Simulation summary

GLLB-SC predicts that rubidium trisulfide (space group Cmc2_1, No. 36) (ε_biax = +1% in the (100) plane) has a hole effective mass (harmonic mean over directions) of 4.668 mₑ.

vdW-DF-cx predicts that ordered TiCl1.5I1.5 (space group Pm, No. 6) (uniaxially strained by +0.75% along [010]) has a maximum spin magnetic moment on a single atom of 0.001 μ_B, an elastic strain energy of 0.150 meV atom⁻¹ and a uniaxial stress (tension positive) of 0.408 GPa.

DFT (PBEsol) predicts that H2 K1 Li1 Se2 (space group P-4m2, No. 115) has a computed bandgap energy of 2.24 eV.

PET-OMAD-S (machine-learned potential) predicts that SnSiGe2 (space group P3m1) (P3m1 order with 17% unlike pairs) has a relative energy taking the P3m1 atomic ordering with 33% unlike-species pairs as zero of -1.392 meV atom⁻¹.

DFT (PBEsol) gives Co3 Ge1 Pd1 Si3 (space group Pm, No. 6) a D(E) averaged from about 0.2 eV below to about 0.2 eV above EF of 0.356 states/eV per atom.

PET-MAD-S 1.6 (machine-learned potential) predicts that Si5 W1 Zr4 (space group R-3m, No. 166) has a bulk modulus B0 of 131 GPa.

PET-OMAD-S (machine-learned potential) gives Hf4Ta2CN5 (space group P-3m1) a C44 of 127.1 GPa, a ν_VRH of 0.263, a vL (polycrystal) of 5.640 km/s, a polycrystalline transverse sound velocity of 3.197 km/s and a ΘD (elastic) of 473.5 K.

DFT (PBE) predicts that Hf1 N3 Ti1 Zr1 (space group Imm2, No. 44) (ε_biax = -1% in the (001) plane) has a volume per atom of 11.1 Å3/atom.

SCAN predicts that manganese selenide (space group I-4m2, No. 119) (ε_biax = +2% in the (110) plane) has a net magnetization of 0.00 μB/atom.

r2SCAN meta-GGA gives PbSc2ZrO6 (space group R32) (at 16 GPa) an electron effective mass of 0.68 mₑ.

DFT (PBE) predicts that 4H-silicon carbide (at a pressure of 10 GPa) has a min. optical phonon freq. at Γ (imag. as negative) of 190.6 1/cm and an average high-frequency dielectric constant of 7.019. In the lab, SiC (4H, P63mc) at ambient pressure shows an electronic permittivity of 6.78 (along c).

DFT-LDA predicts that PbHg3Se2Te2 (space group Pm) has a volume per atom of 31.4 Å3/atom.

DFT (PBE) predicts that Ga1 N4 Y3 (space group P3m1, No. 156) has a cell parameter a of 3.766 Å, a cell parameter along the c axis of 10.82 Å, a density ρ of 4.903 g/cm^3, an average nearest-neighbor distance of 2.162 Å, a shortest bond length from Ga to its first coordination sphere of 1.934 Å and a longest Ga bond length in the first coordination shell of 1.934 Å.

r²SCAN+D3(BJ) predicts that W3MoSe2Te6 (space group Pm) (-1.5% biaxial strain in the (001) plane) has a volume per atom of 24.2 Å3/atom.

DFT (PBEsol) gives c-boron nitride (uniaxially strained by -1.5% along [111]) a cell parameter a of 3.589 Å, a density ρ of 3.565 g/cm^3, an average nearest-neighbor distance of 1.540 Å, a shortest bond length from B to its first coordination sphere of 1.540 Å, a longest B bond length in the first coordination shell of 1.559 Å and a ⟨ε⊥⟩ of 0.122 %. Experimentally, unstrained BN (cubic, F-43m) has a density of 3.48 g/cm³ (theoretical full density). Experimentally, unstrained BN (zincblende, F-43m) has a = 3.615 Å (298 K).

PET-MAD-S 1.6 (machine-learned potential) predicts that Zr4GeBi7 (space group Pm) (remark: without LO-TO splitting) has a highest phonon wavenumber at q = 0 (without LO–TO splitting) of 191 1/cm.